r2SCAN+rVV10 run on β-Si3N4(10-10) with 4.5 NH2 and 4.5 NH per nm², band of the bend of NH bonded to two Si (mixed with the antisymmetric Si-N stretch of NH bonded to two Si; 6 modes per cell), 1.3 nm² cell (remark: such values missed their lab check in r2SCAN+rVV10) finished: harmonic wavenumber of the band's lowest mode = 1152 cm-1, harmonic wavenumber of the band's highest mode = 1170 cm-1
r2SCAN on r2SCAN+rVV10 geometries run on clean Mo(110), C atom (in C6H5CoO; bonded to H, 2 C and Co; one of 5 alike) of the adsorbed product of the step CoCp(CO)2 → Co(C5H5)(CO)* + CO*, coverage 0.89 per nm² (remark: the product may have lower forms) finished: Bader charge of C (ground state) = -0.06 e, Bader charge of C (with the core hole, counting its charge) = -1.23 e, adsorbate's gain of Bader electrons with the core hole (which overstates the charge transfer) = 0.80, range of the initial-state C 1s shifts over the like atoms (highest less lowest) = 0.24 eV
r2SCAN ΔSCF on HSE06 geometries run on HfO2/SiO2 on Si(001), Si atom (bonded to 4 O at 1.60 to 1.68 Å; 2.6 Å into the amorphous SiO2 from the SiO2/HfO2 interface nearest the channel's lower face) in a stack (remark: atoms' shifts narrowly missed their lab check; one small model of the interface; the frozen core made Si's shifts 12% too large in test molecules; includes this model's interface dipole) finished: core-level Si 2p binding-energy shift (relative to the mean line inside the Si) = 4.70 eV
TASK on r2SCAN geometries run on InP (F-43m) with Te on 6.25% of the P sites (1.2×10²¹ cm⁻³), periodic array of neutral dopants, at the undoped r2SCAN+rVV10 lattice, no spin-orbit coupling (remark: the same calculation in HSE06 missed its lab check; the sampled k-points may miss some valleys) finished: rise of the absorption edge (undoped host with as many electrons in jellium) = 0.937 eV, optical effective mass (undoped host with as many electrons in jellium) = 0.308 m_e, unscreened plasma energy (undoped host with as many electrons in jellium) = 2.34 eV
r2SCAN-D4//ωB97X-D3(BJ) run on gas-phase dissociation Br2 → Br + Br, parent molecule: bromine (remark: not checked against measurements) finished: bond dissociation energy at 0 K = 1.99 eV
ωB97M-V//ωB97X-D3(BJ) run on reaction SiClBrI₂⁺(g, rearranged) → SiBrI₂(g) + Cl⁺(g) (remark: not checked against measurements) finished: dissociation energy at 0 K = 8.02 eV
LDA run on Ga-doped wurtzite AlN with Ga on 16.7% of cation sites, stress-free, one quasi-random Al40Ga8N48 cell, uniform polarization reversal through the layered hexagonal structure (remark: not checked against measurements) finished: switching barrier = 258.2 meV per formula unit, energy of the reversed state relative to the start, with the dopants left in place = 0.0 meV per formula unit
r²SCAN run on amorphous SiO₂ film with Ru(0001) top and bottom electrodes and 1.1 × 10¹⁴ cm⁻² of extra oxygen, Ru atom (bonded to 9 Ru at 2.55 to 2.75 Å; in the electrode's outer plane) in a stack (remark: one small model of the interface) finished: Bader charge of Ru (ground state) = -0.01 e
ωB97M-V/SMD//B3LYP-D4 with no outer waters run on aqueous-phase reaction of [Au(H₂O)₂]⁺ with CH₂N₅⁻ giving [Au(CH₂N₅)(H₂O)] + H₂O, ligand, in any protonation state: 5-aminotetrazolate (remark: this method missed its lab check; the method's mean absolute error on like measurements is 8.1 log units) finished: log10 of the binding constant at 25 °C = 15.8, standard Gibbs energy of reaction at 25 °C = -90.4 kJ/mol
transition-state theory on ωB97M(2)//PBE0-D3(BJ) run on gas-phase reaction SbH2(iPr) → SbH + C3H8 (remark: not checked against measurements; the products need a change of spin) finished: log10 of the high-pressure rate constant in s⁻¹ (200 °C) = -6.1, log10 of the high-pressure rate constant in s⁻¹ (300 °C) = -2.7, log10 of the high-pressure rate constant in s⁻¹ (400 °C) = -0.3
r2SCAN + T-matrix and Boltzmann transport run on indium gallium zinc oxide (ZnInGaO₄) in R3m, Se_O defect, ordered model, (1 Ga + 3 Zn)-coordinated O site, neutral, 1e20 defects/cm³ (remark: this method missed its lab check; the real, disordered material conducts heat much less well) finished: mean phonon-defect scattering rate from the mass change alone (0.5 THz) = 0.0048 ns⁻¹, mean phonon-defect scattering rate from the mass change alone (1 THz) = 0.083 ns⁻¹, mean phonon-defect scattering rate from the mass change alone (1.5 THz) = 0.49 ns⁻¹, mean phonon-defect scattering rate from the mass change alone (2 THz) = 2.2 ns⁻¹, mean phonon-defect scattering rate from the mass change alone (3 THz) = 14 ns⁻¹, mean phonon-defect scattering rate from the mass change alone (4 THz) = 25 ns⁻¹
r²SCAN run on amorphous phase of In-Ga-Zn-O with 2:1:1 cation stoichiometry, O atom (bonded to 2 In and 1 Zn; 2.89 Å from the defect) at an O vacancy holding one H (charge -1; as H on metal; the missing O was bonded to 2 Ga and 1 Zn; nearest metals Ga at 1.7 Å, Ga at 1.9 Å, Zn at 2.4 Å, Ga at 2.6 Å and Ga at 3.7 Å) (remark: not checked against measurements; a learned potential made the glass; the structure isn't a minimum in HSE06; metals trap two of the electrons, and in HSE06 such forms are almost never as stable as charge +1; without the cell's charged background, about 0.2 eV higher per unit of positive charge; with the core hole its sign may differ) finished: initial-state O 1s binding-energy shift (relative to its element's mean in the defect-free film) = -0.44 eV, initial-state O 1s binding-energy shift (relative to the same atom without the defect) = 0.00 eV
PBEsol run on Mg-doped tetragonal (P42/nmc) ZrO₂ with Mg on 6.25% of cation sites and compensating vacancies on 3.12% of O sites, clamped to the polar phase's (111) plane at -2% biaxial strain, in its own lowest orientation, one quasi-random Zr30Mg2O62 cell (remark: not checked against measurements) finished: calculated band gap (counting any defect levels) = 4.0 eV
RPBE//rev-vdW-DF2 run on the reaction H2O* + Cl* → HCl* + OH* on Co/Si-terminated CoSi2(110) finished: activation barrier from the separately adsorbed reactants = 0.42 eV
rev-vdW-DF2 run on HCO adsorbed on Ru(10-15) precovered with 0.6 cymene per nm², 1.69 nm² cell, cymene: p-cymene (remark: this method missed its lab check on clean surfaces; the search may have missed a lower arrangement of the layer; the clean surface's cell may differ in width) finished: change in adsorption energy from the clean surface (positive if weaker) = -0.01 eV
a collision-limit estimate on ωB97M(2)//PBE0-D3(BJ) with Lindemann falloff run on the gas-phase reaction SiH2Br2 → SiH2Br + Br (remark: not checked against measurements) finished: log10 of an upper bound on the rate constant in s⁻¹ (300 °C, in 100 Pa of N2) = -20.4
ωB97M-V/SMD//B3LYP-D4 with no outer waters run on [Fe(C₄H₅NO₄)(H₂O)₃]+ in aqueous media, octahedral, sextet, ligand bound by 1 amine N and 2 carboxyl O; ligand, in any protonation state: L-aspartate finished: HOMO energy = -10.366 eV, LUMO energy (may be a diffuse state) = -1.571 eV, continuum solvation energy = -478.9 kJ/mol, dipole moment (about the center of mass) = 23.82 D
B2GP-PLYP-D3(BJ)//ωB97X-D3(BJ) run on the gas-phase dissociation CH2(SiMe3)2 → (CH3)3SiCH2Si(CH2)(CH3)2 + H, parent molecule: bis(trimethylsilyl)methane (remark: not checked against measurements) finished: bond dissociation energy at 0 K = 4.21 eV
LAK on r2SCAN geometries run on amorphous phase of In-Ga-Zn-O with 5:1:3 cation stoichiometry, H atom (neighbours Zn at 1.74 Å (which has 5 O); nearest O at 2.42 and 2.48 Å) with the most spin in its sphere at interstitial H (charge 0; as H on metal; nearest metals Zn at 1.7 Å, In at 2.7 Å, In at 2.9 Å, Zn at 2.9 Å and In at 3.5 Å) (remark: a learned potential made the glass; the structure isn't a minimum in HSE06; this form is never the stable one in HSE06) finished: isotropic ¹H hyperfine coupling = 991 MHz, principal ¹H hyperfine value (smallest in size) = 989 MHz, principal ¹H hyperfine value (middle in size) = 991 MHz, principal ¹H hyperfine value (largest in size) = 992 MHz
ωB97M(2)//PBE0-D3(BJ) run on gas-phase reaction MgCp2(NMe3) → MgCp2 + NMe3 (remark: not checked against measurements) finished: bond dissociation enthalpy at 298 K = 20.0 kJ/mol
transition-state theory on rev-vdW-DF2//r2SCAN+rVV10 run on a-MoO₃ surface (4.1 OH nm⁻²) representing the native oxide of molybdenum, MoO2Cl2 adsorbed on a full inhibitor layer of aniline (bound by aniline + OH* → C6H6N* + H2O; 2.7 per nm²), 1.46 nm² cell, gas at 10 Pa (remark: not checked against measurements; one patch of a glass that a learned potential made; with estimated vibrations) finished: log10 of the equilibrium fractional coverage by the intact molecule, ignoring reactions (400 °C) = -9.6
PBEsol run on aluminum (Al) in Fm-3m, densely packed step exposing a triangular microfacet (step B) on the (111) facet, unreconstructed, one layer high, from the vicinal (775) surface with terraces 15.6 Å wide, mean over the Al atoms with 9 neighbours within 3.41 Å finished: outward displacement from the bulk site (normal to the vicinal surface) = 0.03 Å, mean change in its bond lengths from the bulk = -0.3 %
RPBE//rev-vdW-DF2 run on reaction 2 Ni(CH2CHCH2)Cp(g) + 1/2 Si2Cl6(g) + 11/10 H2(g) → Ni2Si(s) + 16/5 CpH(g) + 3 HCl(g) (remark: this method missed its lab check, putting depositions too far uphill) finished: electronic reaction energy = -0.01 eV, reaction free energy with each gas at 1 bar (200 °C) = -1.92 eV, reaction free energy with each gas at 1 bar (300 °C) = -2.29 eV, reaction free energy with each gas at 1 bar (400 °C) = -2.64 eV
transition-state theory on rev-vdW-DF2//r2SCAN+rVV10 run on clean Pd(111), etch step CHF3(g) → CHF2 (on 1 Pd) + F (on 3 Pd) (CHF3 breaking its C-F bond), 1.05 nm² cell (remark: not checked against measurements; its electronic state is in doubt) finished: log10 of the rate of crossing the barrier in s⁻¹ (from the gas at 1 Torr, per free site, 25 °C) = -26.0, log10 of the rate of crossing the barrier in s⁻¹ (from the gas at 1 Torr, per free site, 250 °C) = -13.6, log10 of the rate of crossing the barrier in s⁻¹ (from the gas at 1 Torr, per free site, 600 °C) = -6.7, log10 of the rate constant of crossing the barrier in s⁻¹ (from the adsorbed state, 25 °C) = -18.3, log10 of the rate constant of crossing the barrier in s⁻¹ (from the adsorbed state, 250 °C) = -5.1
DD-r2SCAN run on 4H-silicon carbide, Ruᵢ defect, in its lowest form at each charge (remark: not checked against measurements) finished: relaxation volume (charge +2, Fermi level at the valence band top) = 11.2 Å³, relaxation volume (charge +2, Fermi level at the conduction band bottom) = 12.2 Å³, slope of the formation energy with tensile biaxial strain in the (001) plane (charge +2, Fermi level at the valence band top) = -421 meV/%, slope of the formation energy with tensile strain under uniaxial stress along [100] (charge +2, Fermi level at the valence band top) = -168 meV/%
BEEF-vdW on rescaled rev-vdW-DF2 geometries run on a layer of atomic N on the Al-terminated θ-CuAl2(001) surface, 5.5 N atoms/nm² (remark: the same calculation in rev-vdW-DF2 missed its lab check on pure metals) finished: mean adsorption energy per N atom (N taken from gaseous NH3 minus 3/2 H2, negative if exothermic) = -0.65 eV
rev-vdW-DF2 run on bare Au(111), ordered monolayer of the phosphonic acid C12H27O3P (R-PO(OH)2 → RPO3H* + ½ H2, R = dodecyl), 4.58 molecules per nm², 1 per cell (remark: without the herringbone reconstruction) finished: number of gauche bonds in the tails = 0 per cell, mean number of bonds to the surface = 2 per molecule, mean bond length from the molecule's O to the surface's Au = 2.27 Å
ωB97M-V//ωB97X-D3(BJ) run on the gas-phase dissociative ionization e⁻ + AcOEt → OAc + C2H5⁺ + 2 e⁻, parent molecule: ethyl acetate finished: thermochemical threshold energy at 0 K = 11.82 eV
r2SCAN on r2SCAN+rVV10 geometries run on OH-terminated amorphous SiO₂ (4.1 OH nm⁻²), O atom (in CH3O3S; bonded to S; one of 2 alike) of the adsorbed product of the step OH* + MeSO3H → O3SMe* + H2O, coverage 0.69 per nm² (remark: one small patch, and a learned potential made the glass; the surface is metastable, as it has a lower form; the product may have lower forms) finished: Bader charge of O (ground state) = -1.32 e, Bader charge of O (with the core hole, counting its charge) = -0.73 e, adsorbate's gain of Bader electrons with the core hole (which overstates the charge transfer) = 0.09, range of the initial-state O 1s shifts over the like atoms (highest less lowest) = 0.17 eV
DD-r2SCAN run on anatase titania in I4₁/amd, N_O-N_O complex, in its lowest form at each charge (remark: the pair may not be bound; not checked against measurements) finished: lowest principal value of the elastic dipole (positive if it expands the crystal) (charge -2, Fermi level at the valence band top) = 1.7 eV, middle principal value of the elastic dipole (positive if it expands the crystal) (charge -2, Fermi level at the valence band top) = 10.1 eV, highest principal value of the elastic dipole (positive if it expands the crystal) (charge -2, Fermi level at the valence band top) = 10.3 eV
LAK on r2SCAN geometries run on non-crystalline In-Zn oxide of metal composition In:Zn = 1:3, Zn atom (bonded to 4 O; 3.63 Å from the defect) at interstitial H (charge -1; as a hydroxyl; nearest metals Zn at 2.2 Å, Zn at 2.4 Å, Zn at 2.4 Å, Zn at 2.4 Å and Zn at 2.4 Å) (remark: such values missed their lab check; a learned potential made the glass; it may ionize in a larger cell; metals trap two of the electrons, and in HSE06 such forms are almost never as stable as charge +1) finished: quadrupole coupling C_Q of ⁶⁷Zn = 16.6 MHz
ωB97X-D3(BJ) run on gaseous Mn(MeCp)(CO)3, name: tricarbonyl(methylcyclopentadienyl)manganese finished: zero-point energy = 3.830 eV